First-principles data

[r2SCAN+rVV10] (100) LiF surface, top Li atom (originally bonded to 5 F) carrying 1 py (py = pyridine), lateral cell area of 1.18 nm²: Bader net atomic charge (NAC) of Li = 0.91 e, Q_Bader(ligands, total) = 0.01 e, outward atomic displacement of Li = 0.23 Å, shortest Li–surface bond length = 2.02 Å, number of bonds still linking the Li atom to the surface = 5
[DFT (r2SCAN)] polar orthorhombic zirconium(IV) oxide, Li_i: lithium Bader net charge at a total defect charge of +1 = 0.86 e
[DFT (r2SCAN)] beta-gallium sesquioxide in C2/m, Li_Ga, 4i lattice site, nearest-neighbour shell of 4 O atoms, mean separation 1.85 Å: lithium Bader net charge at a total defect charge of -2 = 0.89 e
[DFT (r2SCAN)] cubic calcium difluoride, Li_i (remark: this charge state isn't settled; may be far off, from a poor partition): lithium Bader net charge at a total defect charge of +1 = 0.92 e